Computed values

O interstitial defect near the SiO$_{2}$–GaN(1$\bar{1}$00) interface, in amorphous SiO$_{2}$, 0.7 Å from interface 1, coordinated by 2 Ga and 1 Si in charge state +2 and by 1 Ga and 1 Si in charge state -2 by HISS (remark: one site in one model; a metastable level in HSE06; the same calculation in HSE06 missed its lab check) → transition level above valence band of GaN (0/-1) 3.56 eV, transition level above valence band of GaN (-1/-2) 3.53 eV
near-interface Si dangling bond (3 × N back bonds) with SH added, Si$_{3}$N$_{4}$ on polar GaN faces, 5.1 Å from the N-face GaN (000$\bar{1}$) interface (interface 2) into the amorphous Si$_{3}$N$_{4}$ by HSE06 (remark: one site in one model; a metastable level; a lower structure may be missing; the passivant also bonds to other atoms; its rebonding leaves an atom further out short of a bond; the defect moves or rebonds away from this site; the carrier is trapped on other atoms nearby; its depth differs with its charge; this method missed its lab check) → transition level above valence band of GaN (+2/+1) 2.63 eV
an O vacancy with added H near the interface of Al2O3 on GaN(0001), 1.1 Å into the amorphous Al2O3 from interface 1, the Ga face, (0001), of GaN against Al2O3 by HISS (remark: one site in one model; includes a wider rearrangement of the stack; its depth differs with its charge; the same calculation in HSE06 missed its lab check) → transition level above valence band of GaN (+1/-1) 3.89 eV